According to HSE06 on r²SCAN geometries, GaP (F-43m) with Cd on 6.25% of the Ga sites (1.5×10²¹ cm⁻³) (periodic array of neutral dopants, at the undoped r2SCAN lattice, no spin-orbit coupling) (remark: this method missed its lab check) has an optical effective mass (undoped host with as many holes in rigid bands) of 0.475 m_e and a unscreened plasma energy (undoped host with as many holes in rigid bands) of 2.12 eV.